First-principles data

Crystal	Case	Functional	Remark	Result
amorphous InGaZnO4 with a surface OH density of 6.9 nm⁻²	band of the antisymmetric Si-Cl stretch of Cl bonded to Si (3 modes per cell) at the reacting site before the step O-H* + O-Si(SiCl3)Cl2* → (O)2Si(SiCl3)Cl* + HCl (earlier: Si2Cl6 binds at O-H and loses Cl as HCl; SiCl3 = trichlorosilyl), 1.2 nm² cell	r2SCAN+rVV10	not checked against measurements; one small patch, and a learned potential made the glass	infrared intensity I_⊥ (per cell, field perpendicular to the surface plane) 56 km/mol
clean Si(001)-2×1	band of the antisymmetric Si-H stretch of SiH2 bonded to C and Ge (one mode per cell) at the reacting site after the step SiH3CH3(g) → SiH2CH3* + H* (at neighbouring atoms of two dimers in one row (bare Si and bare Ge)), 2.4 nm² cell	r2SCAN+rVV10	not checked against measurements; the product may have lower forms	infrared intensity I_⊥ (per cell, field perpendicular to the surface plane) 3.4 km/mol
Si–Si bond cleavage in the silicon cluster model SiH2F-SiH3 by HF2⁻ in the presence of NH4⁺ in aqueous solution	3 further explicit waters, etchant at 1 mol/L, its parts already together, associative path	DLPNO-CCSD(T)/CBS//B3LYP-D4 plus ωB97M-V/SMD solvation	this method missed its lab check	reactant-complex free energy at 25 °C, referenced to the free reactants 23.0 kJ/mol; Gibbs energy change at 25 °C on going from the separated reactants to transition state 1 (Si-F formation accompanied by 2 H transfers) 40.9 kJ/mol; Gibbs energy change from the separated reactants to the first intermediate (adduct) at 25 °C 20.2 kJ/mol; G_rel of the second TS (Si–Si bond rupture, 25 °C, zero at the isolated reactants) 81.5 kJ/mol; ΔG of the second intermediate vs. separated reactants (bond broken, new group bound to the center, 25 °C) 72.7 kJ/mol; Gibbs energy ΔG at 25 °C of the third TS referenced to the separated reactants (Si–O bond formation accompanied by 3 hydrogen transfers) 75.6 kJ/mol
Al2O3 on the As-terminated In0.5Ga0.5As(001) surface	Al atom (bonded to 4 O at 1.72 to 1.84 Å; bonded to the added O; 1.0 Å into the amorphous Al2O3 from the interface) at an As dangling bond (backed by one Al, one Ga and one In) with O in place of the As (charge 0; 0.7 Å into the In0.5Ga0.5As from the interface) in a stack	r2SCAN ΔSCF on HSE06 geometries	atoms' shifts narrowly missed their lab check; one small model of the interface; the alloy is an ordered stand-in; the frozen core made Al's shifts 12% off in test molecules	Al 2p chemical shift relative to the same atom in the absence of the defect -0.21 eV
amorphous In-Ga oxide (In:Ga = 1:5)	Ga atom (bonded to 4 O; to 5 O without the defect; 2.79 Å from the defect) at an O vacancy with one H 2.9 Å away (charge -1; as H on metal; the missing O was bonded to 4 Ga; the metals nearest to the vacant site are Ga at 1.4 Å, Ga at 1.5 Å, Ga at 2.4 Å, Ga at 3.5 Å and Ga at 3.8 Å)	LAK on r2SCAN geometries	such values missed their lab check; a learned potential made the glass; metals trap two of the electrons, and in HSE06 such forms are almost never as stable as charge +1	⁷¹Ga quadrupolar coupling constant C_Q 15.4 MHz
Ga-Zn-O in the amorphous phase (Ga:Zn at. ratio 1:1)	O atom (neighbours Ga at 1.81 Å (which has 4 O), Zn at 1.91 Å (4 O), Zn at 1.93 Å (4 O); 3.2 Å from the defect) at an O vacancy holding one H (charge +1; as H on metal; the missing O was bonded to 2 Ga and 1 Zn; nearest metals Ga at 1.8 Å, Ga at 1.9 Å, Zn at 2.6 Å, Zn at 2.9 Å and Ga at 3.3 Å)	LAK on r2SCAN geometries	such values missed their lab check; a learned potential made the glass	C_Q(¹⁷O) 4.79 MHz; EFG tensor asymmetry 0.28
bilayer of PtSSe (Se-Pt-S from the bottom) on GaS midway between AbbA BaC and AbbA CbA stacking	sites lettered from the bottom, anions in capitals, strained to a common lattice	optB86b-vdW	not checked against measurements	electrostatic potential of the top vacuum region relative to the bottom one -809.2 mV
monoclinic (P21/c) HfO2 with Ca on 6.25% of the cation sites and Nb on 12.5% of the cation sites	stress-free, one quasi-random Hf26Nb4Ca2O64 cell	DFT-HSE06	-	average clamped static dielectric constant 18.6; lowest principal static κ at fixed strain 15.2; intermediate principal static dielectric constant (strain-clamped) 19.3; highest principal static relative permittivity at constant strain 21.1